rhombohedral Nb2AuC in R-3m, No. 166 (+1.5% isotropic strain within the (10-10) plane) was studied in MACE-MPA-0 (machine-learned potential), where its min. optical phonon freq. at Γ (imag. as negative) equals 62.79 cm⁻¹.
orthorhombic Y2PdGe in Amm2, No. 38 was studied in PET-OMat-S (machine-learned potential), where its ΔHf equals -0.9 eV/atom.
Within SevenNet-0 (machine-learned potential), orthorhombic AgInSeTe in I2_12_12_1, No. 24 is found to have a ΔHf of -0.4 eV/atom.
Within GGA-PBEsol, tetragonal SrFeIrP2 in I-4m2, No. 119 is found to have a calculated electronic band gap of 0.0 eV.
rhombohedral ordered In0.5Ga0.5P0.25As0.75 in R3m, No. 160 was studied in DFT-LDA, where its calculated electronic band gap equals 0.0 eV.
tetragonal Sr2Zn2OSe2F2 in I4/mmm, No. 139 was studied in GGA-PBEsol, where its modulus of rigidity (Hill average) equals 31.73 GPa, its VRH Young's modulus equals 82.96 GPa, its c11 equals 133.7 GPa, its c12 equals 78.38 GPa and its c13 equals 48.27 GPa.
Within HSE06 hybrid DFT, orthorhombic Sc2GaN3 in Immm, No. 71 (+1.2% isotropic strain within the (001) plane) is found to have a calculated smallest valence-to-conduction band gap at the same k-point of 2.949 eV.
rhombohedral CaMgTe2 in R-3m, No. 166 was studied in DFT-LDA (remark: without LO-TO splitting), where its ω_max(Γ) equals 251 cm⁻¹.
Within HSE06 hybrid DFT, hexagonal WRh5 in P-62m, No. 189 is found to have a D(E) averaged from about 0.2 eV below to about 0.2 eV above EF of 0.687 states/eV per atom.
Ga2NAs in P-4m2 (+4.5% shear strain between [110] and [001]) was studied in GGA-PBEsol, where its min. optical phonon freq. at Γ (imag. as negative) equals 59.11 cm⁻¹.
Within PET-OMat-S (machine-learned potential), tetragonal Mo4Al3 in I4/mmm, No. 139 (remark: without LO-TO splitting) is found to have an ω_max(Γ) of 355 cm⁻¹.
orthorhombic ordered Cd0.5Mg0.5Se in Pmc2_1, No. 26 was studied in PET-OMAD-S (machine-learned potential), where its ΔHf equals -0.9 eV/atom.